First-principles data

ordered Cd$_{0.8}$Zn$_{0.2}$S in R3m, No. 160
functional: DFT-r2SCAN
static relative permittivity: 9.2

chalcopyrite magnesium silicon arsenide in I-42d, No. 122
functional: a fit to the RPA's screening (on r2SCAN's bands)
range-separation parameter μ: 1.16 Å⁻¹

Y$_{2}$ON in R-3m, No. 166
functional: DFT-r2SCAN
ΔE$_{f}$: -2.59 eV/atom

Al2Te4O11 in P21/c
functional: DFT-r2SCAN
V/N: 14.4 A^3/atom

Y$_{2}$TeS$_{2}$ in Pnma, No. 62, temperature: 300
functional: DFT-r2SCAN
lattice contribution to the thermal conductivity at 300 K, maximized over direction (Boltzmann equation, r2SCAN functional): 2.76 W m-1 K-1
average LTC at 300 K excluding isotope scattering, from r2SCAN Boltzmann transport calculations: 1.84 W m-1 K-1
four-phonon scattering fraction for heat-carrying modes at 300 K from the Boltzmann transport equation with r2SCAN: 8.1 %
thermal-conductivity-weighted median phonon mean free path at 300 K from r2SCAN BTE calculations: 8.8 nm
BTE-calculated LTC along the a axis at 300 K using r2SCAN: 1.48 W m-1 K-1
r2SCAN lattice thermal conductivity κ$_{L}$ in the b direction at 300 K from the phonon Boltzmann equation: 1.26 W m-1 K-1

CdZnTeS in R3m, No. 160
functional: r2SCAN+rVV10
lattice contribution to the thermal conductivity at 300 K, maximized over direction (Boltzmann equation, r2SCAN functional): 11.26 W m-1 K-1

AgMg2InS4 in Cm
functional: Slack's formula on r2SCAN+rVV10's elastic constants
lattice thermal conductivity estimated with the Slack equation at 300 K: 1.1 W m-1 K-1

HfSeS in P3m1, No. 156
functional: HSE06+D3
calculated minimum direct band gap: 2.41 eV
D$_{calc}$: 7.13 g/cm³
formation energy ΔE$_{cp}$ relative to the most competing phases: 2 meV/atom